Calculated properties

Q: What does DD-RSH-CAM give for vanadium on the As site in As<sub>2</sub>Se<sub>3</sub> [C2/m] (Wyckoff letter i, multiplicity 4, bonded to 6 Se, mean bond length 2.68 Å) (remark: a further charge may be stable; this method missed its lab check)?
A: The most positive stable charge state is 0.00 e and the lowest thermodynamically stable charge state is -1 e.

Task: estimate the HSE06 hybrid DFT result for H<sub>P</sub> in InAlP<sub>2</sub> [P-4m2].
Answer: most positive stable charge state 2 e

Task: estimate the HSE06 hybrid DFT result for a single Ni adatom on 4% biaxially tensile-strained freestanding monolayer 2H-MoS<sub>2</sub>.
Answer: maximum stable charge state 1 e and minimum stable charge state 0.00 e

Q: What does DD-RSH-CAM give for Re<sub>Li</sub> in ferroelectric LiNbO<sub>3</sub> [R3c] (remark: a further charge may be stable)?
A: The most positive stable charge state is 6 e and the lowest thermodynamically stable charge state is 0.00 e.

Q: What does HSE06 hybrid DFT give for Ca<sub>Hf</sub> in 1T-HfS<sub>2</sub> (remark: a further charge may be stable)?
A: The most positive stable charge state is 0.00 e and the lowest thermodynamically stable charge state is -2 e.

Task: estimate the HSE06 hybrid DFT result for Re<sub>Al</sub> in InAl<sub>3</sub>P<sub>4</sub> [P-43m] (chemically ordered alloy) (remark: a charge may not be stable).
Answer: most positive stable charge state 2 e

Task: estimate the r2SCAN with HSE06 band edges result for Cd<sub>In</sub> in InN (remark: a further charge may be stable; this method missed its lab check).
Answer: most positive stable charge state 0.00 e and lowest thermodynamically stable charge state -1 e

Q: What does r2SCAN with HSE06 band edges give for Ba<sub>Al</sub> in normal spinel MgAl<sub>2</sub>O<sub>4</sub> (remark: a further charge may be stable; this method missed its lab check)?
A: The most positive stable charge state is 0.00 e and the lowest thermodynamically stable charge state is -1 e.

Q: What does r2SCAN+rVV10 with HSE06 band edges give for Ag<sub>Bi</sub> in BiSbTe<sub>3</sub> [P2/m] (chemically ordered alloy) (remark: a further charge may be stable; this method missed its lab check)?
A: The most positive stable charge state is 0.00 e and the lowest thermodynamically stable charge state is -2 e.

Task: estimate the HSE06 hybrid DFT result for C<sub>Se</sub> in cristobalite-like GeSe<sub>2</sub> [I-42d] (remark: a charge may not be stable; a further charge may be stable).
Answer: most positive stable charge state 2 e

Task: estimate the DD-RSH-CAM result for B on Mg's site in MgZn3Se4 [P-43m] (an ordered alloy) (remark: a charge may not be stable; a further charge may be stable; this method missed its lab check).
Answer: most positive stable charge state 1 e and lowest thermodynamically stable charge state -1 e

Task: estimate the HSE06 hybrid DFT result for Sc<sub>Zn</sub> in MgZnO<sub>2</sub> [Pmc2<sub>1</sub>] (chemically ordered alloy) (remark: a further charge may be stable; this method missed its lab check).
Answer: most positive stable charge state 1 e and lowest thermodynamically stable charge state 0.00 e